rev-vdW-DF2 predicts that CsAgCl2 (Cmcm) has a total magnetic moment per atom of 0.00 μB per atom.

r²SCAN gives elpasolite Rb2NaYF6 a total magnetic moment per atom of 0.00 μB per atom.

r2SCAN+U gives Li2AlMoO4 (P2/c) a maximum atomic magnetic moment μ_max of 1.47 μ_B, a saturation magnetization of 0.00 T and an energy change from FM to the most stable non-FM ordering of -692 meV per magnetic atom.

r2SCAN+rVV10 gives NaBa2NCl2 (P63/mmc) a calculated energy gap of 1.47 eV.

r²SCAN gives Pr4MgMn3O12 (P-1) an E_f of -3.03 eV/atom.

r2SCAN+U gives Sr2CrMoO6 (C2/m) a mass density of 5.77 g/cc.

r2SCAN+U gives CoZrBr6 (P21) (remark: the magnetic order is undecided) a maximum atomic magnetic moment μ_max of 2.60 μ_B, a saturation magnetization of 0.00 T and an energy change from FM to the most stable non-FM ordering of 0.0 meV per magnetic atom.

HSE06 gives Rb3Lu(PO4)2 (P-3m1) a total magnetic moment per atom of 0.00 μB per atom.